Calculated properties

formula; case; functional; remark; closest-neighbor bond length of the Al atom, to O [Å]; Bader charge of the Al atom [e]
Al on Mo's site in a stack of amorphous Al2O3 between Mo(110) electrodes with 6.2 more O per nm²; 1.0 Å from the electrode's outer plane at interface 1, at a site bonded to 6 Mo + 3 O, 8.9×10¹³ per cm²; r2SCAN; one site in one model; 1.84; 1.93